DFT results

## amorphous Al2O3 bearing 7.2 OH groups per square nanometer, O atom (bonded to W) of intact adsorbed WOCl4, coverage = 0.90/nm2
r²SCAN ΔSCF on r²SCAN+rVV10 geometries results
remark: its lab check passed, but had no case like this; one small patch, and a learned potential made the glass; the surface is metastable, as it has a lower form; a bond of the surface opens
initial-state component of the O 1s binding energy shift with respect to the substrate line: 1.76 eV

## (101) surface of α-cristobalite SiO2 with a single-silanol density of 4.9 nm⁻², O atom (in C9H24HfN3O3; bonded to 2 O) of the adsorbed product of the step O-Hf(NEtMe)3* + O3 → O-Hf(NEtMe)2(NMeCHMe-OOOH)* (earlier: Hf(NEtMe)4 binds at O-H and loses NEtMe as HNEtMe), coverage = 0.61/nm2
r²SCAN ΔSCF on r²SCAN+rVV10 geometries results
remark: its lab check passed, but had no case like this; the product may have lower forms
initial-state component of the O 1s binding energy shift with respect to the substrate line: 3.18 eV

## Al2O3 layer on the (001) surface of silicon, O atom (bonded to 1 Si at 1.61 Å and 1 Al at 1.74 Å with an angle of 168°; 3.3 Å from the defect's centre; 1.2 Å into the amorphous Al2O3 from the interface) at a Si dangling bond (backed by three Si) (charge 0; spin moment 1 μB; 0.6 Å into the Si from the interface) in a stack
PBEsol ΔSCF on HSE06 geometries results
remark: atoms' shifts narrowly missed their lab check; one small model of the interface
O 1s binding energy shift due to initial-state effects, relative to the line averaged over the interior of the amorphous Al2O3 before the defect is introduced: -0.36 eV
O 1s CLS, screening part (ref. mean line inside defect-free a-Al2O3): -0.71 eV

## amorphous HfO2 with 6.7 OH per nm², O atom (bonded to N) of intact adsorbed N2O, coverage 0.84 per nm²
r²SCAN ΔSCF on r²SCAN+rVV10 geometries results
remark: its lab check passed, but had no case like this; one small patch, and a learned potential made the glass
initial-state component of the O 1s binding energy shift with respect to the substrate line: 4.29 eV